First-principles data

1. PbSn3Se2S2 (Cmmm): r²SCAN mean S–neighbor distance (6 nearest neighbors) 2.981 Å
2. Mg4Pb2Se5S (C2/m): HSE mean S–neighbor distance (6 nearest neighbors) 2.710 Å, mean Se–neighbor distance (6 nearest neighbors) 2.870 Å
3. Sr5TeS3Se (Cm): GGA-PBEsol mean S–neighbor distance (6 nearest neighbors) 3.030 Å, mean Te–neighbor distance (6 nearest neighbors) 3.198 Å
4. SrSn4Se2S3 (Imm2): r²SCAN mean S–neighbor distance (6 nearest neighbors) 2.970 Å